First-principles data

Sr3Th2ZrP6 (space group C2/m) by r2SCAN+rVV10 => heat of formation -1.54 eV atom⁻¹
HfTaC (space group #156) by r2SCAN => heat of formation -0.68 eV atom⁻¹
Au₄Ga (space group #65) by r2SCAN => heat of formation -0.07 eV atom⁻¹
ThReI (space group #166) by r2SCAN+rVV10 => heat of formation -0.73 eV atom⁻¹
K₃PmSm₂Se₆ (space group #12) by r2SCAN+rVV10 => heat of formation -2.05 eV atom⁻¹
Na₃Li₃ZnF₈ (space group #166) by r2SCAN => heat of formation -2.94 eV atom⁻¹
Ba₆Bi₂AsN (space group #14) by r2SCAN+rVV10 => heat of formation -1.10 eV atom⁻¹
La2NiIr4As3 (space group P-4m2) by r2SCAN => heat of formation -0.80 eV atom⁻¹
Au₄Sn₃ (space group #220) by r2SCAN => heat of formation -0.03 eV atom⁻¹
YGeSe (space group P4/nmm) by r2SCAN => heat of formation -1.36 eV atom⁻¹
Tl₃CeSb₂S₆ (space group #12) by r2SCAN+rVV10 => heat of formation -0.81 eV atom⁻¹
Ca₂MnAl₂Si₄BO₁₆ (space group #2) by r2SCAN+U => heat of formation -3.07 eV atom⁻¹
BaNiP (space group #64) by r2SCAN => heat of formation -1.02 eV atom⁻¹
SrIrSn2 (space group P21/m) by r2SCAN => heat of formation -0.60 eV atom⁻¹
CaPdCuSi2 (space group I-4m2) by r2SCAN => heat of formation -0.61 eV atom⁻¹
SrCu₃ (space group #59) by r2SCAN => heat of formation -0.04 eV atom⁻¹
V₂Mo₂C₃ (space group #12) by r2SCAN => heat of formation -0.35 eV atom⁻¹
Rb₃Bi₂NpS₆ (space group #12) by r2SCAN+rVV10 => heat of formation -1.27 eV atom⁻¹
LaNiPt2Al4 (space group R-3m) by r2SCAN => heat of formation -0.91 eV atom⁻¹
ordered RuI₂.₅Br₀.₅ (space group #38) by r2SCAN+rVV10 => heat of formation -0.18 eV atom⁻¹
Ti₂Au (space group #139) by r2SCAN => heat of formation -0.37 eV atom⁻¹
MgAg₃Sn₂ (space group #63) by r2SCAN => heat of formation 0.03 eV atom⁻¹
La₂AuGa₁₂ (space group #125) by r2SCAN => heat of formation -0.43 eV atom⁻¹
AgIn₄SnSe₈ (space group #160) by r2SCAN+rVV10 => heat of formation -0.56 eV atom⁻¹
Ti₂FePt₉ (space group #123) by r2SCAN => heat of formation -0.73 eV atom⁻¹
LaRh₄Ir₂ (space group #139) by r2SCAN => heat of formation -0.28 eV atom⁻¹
LaCo₆Ga₆ (space group #71) by r2SCAN => heat of formation -0.27 eV atom⁻¹
Ca₂IrAg (space group #123) by r2SCAN => heat of formation -0.29 eV atom⁻¹
CuZnRhO₄ (space group #74) by r2SCAN => heat of formation -1.07 eV atom⁻¹
CaMg₄Ag₂ (space group #136) by r2SCAN => heat of formation -0.18 eV atom⁻¹
FeNi₈ (space group #139) by r2SCAN => heat of formation -0.06 eV atom⁻¹
Ca₈RhPt₂ (space group #8) by r2SCAN => heat of formation -0.50 eV atom⁻¹